Calculated properties

When the reaction O-GaEt(OH)* + H2O → O-Ga(OH)2* + C2H6 (co-reactant's ligand exchange; following O-H* + GaEt3 → O-GaEt2* + C2H6 and then O-GaEt2* + H2O → O-GaEt(OH)* + C2H6; the grafted Ga is bonded to one O and one OH of the surface) on low-cristobalite SiO2(101) carrying 4.9 single (Q³) SiOH groups per 100 Å² (1.63 nm² surface cell) is calculated with transition-state theory on RPBE//r²SCAN+rVV10 (remark: r2SCAN+rVV10 missed its lab check on barriers; a higher saddle may lie on the way), the log10 of the rate constant of crossing the barrier in s⁻¹ (from the adsorbed state, 400 °C) is -0.6.